First-principles data

When a sheet of SnPt2S3Se3 (Cm) (2 layers) is calculated with PBE+D3(BJ) (remark: doubtful), the VBM depth below vacuum is 5.44 eV.
We ran DFT-LDA on a rhombohedral ZrSiC2(11-20) slab (R3m) (6.6 Å slab) and found that its VBM depth below vacuum is 3.91 eV.
When a rhombohedral TiCs2Cl3Br3(11-20) slab (R3m) (14.8 Å slab) is calculated with HSE, the VBM depth below vacuum is 7.27 eV.
When a sheet of ZrS2 is calculated with GGA-PBEsol, the VBM depth below vacuum is 6.37 eV.
We ran PBE+D2 on the (100) surface of NaNO2 (Imm2) (7.1 Å film) and found that its VBM depth below vacuum is 5.53 eV.
When a trigonal Bi2Mg2Ca(11-20) slab (P-3m1) (4.8 Å slab) is calculated with GGA-PBE, the VBM depth below vacuum is 4.52 eV.
When a monoclinic SnZnAsP(010) slab (Cc) (12.2 Å slab) is calculated with r²SCAN, the VBM depth below vacuum is 5.22 eV.
We ran HSE06@PBE on a monoclinic GeSi2N4(010) slab (P21/m) (5.9 Å slab) and found that its VBM depth below vacuum is 7.05 eV.
We ran PBE0@PBE on a trigonal ordered Ga0.75Al0.25N(11-20) slab (P3m1) (4.7 Å slab) and found that its VBM depth below vacuum is 6.76 eV.
We ran DFT-LDA on a sheet of monoclinic HfSSe (C2/m) (3-layer-thick film) and found that its VBM depth below vacuum is 5.86 eV.
We ran PBEsol+D3(BJ)+SOC on a sheet of BiSbSeTe2 (R3m) (1 layer) and found that its VBM depth below vacuum is 5.07 eV.
When an orthorhombic In2NP(110) slab (Pmc21) (16.6 Å slab) is calculated with r2SCAN+D4, the VBM depth below vacuum is 5.38 eV.
We ran GGA-PBE on a trigonal Zn3SnMg2S3Se3(10-10) slab (P31m) (6.0 Å slab) and found that its VBM depth below vacuum is 4.97 eV.
When a sheet of rhombohedral Bi2Se3 (R-3m) (3 layers) is calculated with r2SCAN+D4, the VBM depth below vacuum is 5.66 eV.
When a (110) film of ZnS (thickness ~10 Å, Te replacing the outermost S atoms) is calculated with SCAN, the VBM depth below vacuum is 4.71 eV.
We ran r2SCAN+rVV10 on a sheet of Janus SnSSe (P3m1) (1 layer) (remark: doubtful) and found that its VBM depth below vacuum is 6.68 eV.
When a neutral Se antisite on the Ga site (Se_Ga) (site 3 of 3) in a sheet of Ga5AlSe6 (calculated in a cell of 36 atoms) is calculated with GGA-PBE (remark: doubtful), the VBM depth below vacuum is 5.24 eV.
We ran GGA-PBEsol on a trigonal ordered Mg0.5Zn0.5Te(11-20) slab (P3m1) (11.0 Å slab) and found that its VBM depth below vacuum is 5.53 eV.
We ran GGA-PBEsol on a NaCl(110) slab (9.9 Å slab) and found that its VBM depth below vacuum is 6.20 eV. Experiment gives NaCl (Fm-3m) an ionisation energy of 9 eV.
We ran PBE+D3(BJ) on the (0001) surface of quartz (SiO2) (P3221) (9.1 Å slab) and found that its VBM depth below vacuum is 8.35 eV. When SiO2 (amorphous) is measured, the ionisation energy is 9.4 eV.
We ran GGA-PBE on a rhombohedral ordered Sn0.5Ge0.5(11-20) slab (R-3m) (film thickness: 6.6 Å, termination: H) and found that its VBM depth below vacuum is 4.72 eV.
We ran r²SCAN on a rhombohedral AlGa2In2P5(11-20) slab (R3m) (6.0 Å slab) and found that its VBM depth below vacuum is 5.63 eV.
We ran r²SCAN on an orthorhombic Ga2InAs3(010) slab (Cmc21) (10.6 Å slab) and found that its VBM depth below vacuum is 5.12 eV.
We ran DFT-LDA on a sheet of BP (P-6m2) (4 layers) (remark: doubtful) and found that its VBM depth below vacuum is 5.35 eV.
We ran r2SCAN+rVV10 on a sheet of MoS2 and found that its VBM depth below vacuum is 6.16 eV.
We ran PBE+D3(BJ) on a tetragonal Ga3As2Sb(100) slab (I-4m2) (10.3 Å slab) and found that its VBM depth below vacuum is 4.61 eV.
When the (11-20) surface of Al2PAs (P3m1) (3.9 Å film) is calculated with HSE06@PBE, the VBM depth below vacuum is 6.30 eV.
When a monoclinic AlIn2PSb2(010) slab (Cm) (4.4 Å slab) is calculated with HSE, the VBM depth below vacuum is 5.53 eV.
When a zinc-blende CdS(110) slab (F-43m) (16.7 Å slab) is calculated with r²SCAN, the VBM depth below vacuum is 6.26 eV. Experiment gives CdS (phase not stated) an ionisation energy of 6.7 eV (single crystal, (110) face, 1x1 surface).
We ran r2SCAN+D3(BJ) on a sheet of β-ZrNCl (1L) and found that its VBM depth below vacuum is 6.92 eV.
We ran AM05 on the (11-20) surface of HgZnS2 (P3m1) (3.9 Å film) and found that its VBM depth below vacuum is 6.09 eV.
When a rhombohedral RuMgN2(11-20) slab (R3m) (9.8 Å slab) is calculated with BLYP, the VBM depth below vacuum is 3.64 eV.